Simulation summary

1. NbPtSe2Te2 [#6]: PBE+D3(BJ) cell volume per atom 22.7 A^3/atom
2. ZrPt2Se6 [P-3m1]: PBE+D3(BJ) theoretical density 8.229 g/cc, average nearest-neighbor distance 2.575 angstrom, unit-cell parameter a 3.742 angstrom, unit-cell parameter c 15.89 angstrom, avg. NN distance at the Zr site (6 neighbors) 2.694 angstrom
3. Zr9V4Ni [#194]: GGA-PBE largest single-site spin moment (m_max) 0.000 μ_B
4. Li2Ca2AsSb [#99]: GGA-PBEsol calculated band-gap energy 0.86 eV